r2SCAN+rVV10 run on 2H-WS2 finished: bulk modulus B0 = 60 GPa [observed: bulk modulus = 61 GPa]
MACE-MPA-0 (machine-learned potential) run on tetragonal Sr2HfZrO6 (P4/m, no. 83) finished: bulk modulus B0 = 149 GPa
PBE run on orthorhombic MnSiO4 (Cmmm, no. 65) (remark: not the ground state) finished: bulk modulus B0 = 247 GPa
PBEsol run on tetragonal TaAs2 (I4/mmm, no. 139) finished: bulk modulus B0 = 160 GPa